## Sc3Ni2Hg (space group P4/mmm)
MS1 results
E_form: -0.5 eV per atom

## SnGeO4 (space group I-4)
optPBE-vdW results
remark: doubtful: it includes the strain energy of another functional's geometry
E_form: -1.5 eV per atom